Computed values

Task: estimate the r2SCAN+rVV10 result for a free-standing (101) film of 8 cation layers cut from tetragonal (P42/nmc) Hf0.5Zr0.5O2 (indexed on a 3.6 × 3.6 × 5.2 Å cell, Hf and Zr in alternate planes, in-plane lattice relaxed, with areas as cut, bare) (remark: not checked against measurements; the k-mesh can miss a band edge).
Answer: higher of the two faces' vacuum levels minus the valence band edge energy 7.36 eV, ionization potential (IP) at the face with the lower vacuum level 7.11 eV, electron affinity of the surface with the higher vacuum level 3.05 eV, electron affinity E<sub>ea</sub> of the termination with the lower vacuum energy 2.80 eV and calculated electronic band gap (counting any surface states) 4.31 eV

Q: What does r2SCAN+rVV10 give for an isolated slab with 8 metal-atom layers built from bulk ferroelectric Pca21 ZrO<sub>2</sub> in the (101) orientation (polar along c, each face carrying 3 NH<sub>3</sub> per 37 Å² surface cell) (remark: the same calculation in HSE06 missed its lab check; it may have no barrier to the lower form; sensitive to the arrangement of H; only metastable; the k-mesh can miss a band edge)?
A: The depth of the bulk valence band maximum below the vacuum level of the positive polar face is 4.19 eV and the bulk-based ionization potential (IP) of the negative polar face is 6.06 eV.